Calculated properties

Within DFT (r2SCAN), B4 La1 Mn3 O12 (#155) is found to have a largest spin moment on one atom of 3.910 μB.
Within DFT (PBE), Cs3MoF6 (Fm-3m) (at 15 GPa) is found to have a largest spin moment on one atom of 1.520 μB.
N4 Ta2 V1 Zr1 (#65) (at a pressure of 3 GPa) was studied in DFT (r2SCAN) (remark: doubtful), where its largest spin moment on one atom equals 0.000 μB.
Cr3 Mn4 O12 Pb1 (#204) was studied in DFT (r2SCAN), where its largest spin moment on one atom equals 3.620 μB.
MnS<sub>2</sub> (manganese disulfide) (#58) was studied in DFT-LDA (remark: not the ground state), where its largest spin moment on one atom equals 0.897 μB. In experiments on MnS2 (pyrite, Pa-3), the ordered moment is 5 μB (for Mn).
perovskite lutetium chromite was studied in PBE+U, where its largest spin moment on one atom equals 2.870 μB. In experiments on it, the ordered moment is 2.5 μB (orthorhombic perovskite, for Cr, neutron diffraction).
Within hybrid DFT (HSE06), a 2D form of NiO (nickel oxide) is found to have a largest spin moment on one atom of 0.001 μB.
Ba3 Mn5 O14 Sr2 (#164) was studied in PBE+U, where its largest spin moment on one atom equals 3.580 μB.
Al7 Ni2 Y3 (#166) was studied in DFT (PBE), where its largest spin moment on one atom equals 0.000 μB.
Co1 Fe1 Mn1 O4 (#15) was studied in PBE+U, where its largest spin moment on one atom equals 4.290 μB.
Co3 Li4 O8 Ta1 (#166) was studied in LAK, where its largest spin moment on one atom equals 2.826 μB.
C2 Ca1 Mn1 O6 (#148) was studied in AM05, where its largest spin moment on one atom equals 4.141 μB.
Gd12Mn6Sn (Im-3) was studied in PBE+U, where its largest spin moment on one atom equals 7.090 μB.
Al2 Fe1 La3 O9 (#123) was studied in DFT-LDA (remark: doubtful), where its largest spin moment on one atom equals 1.949 μB.
O6 Sc2 Ti1 Y1 (#155) (at a pressure of 15 GPa) was studied in DFT (PBE), where its largest spin moment on one atom equals 0.860 μB.
Cr4 Mn3 O12 Sr1 (#204) was studied in DFT (r2SCAN), where its largest spin moment on one atom equals 3.840 μB.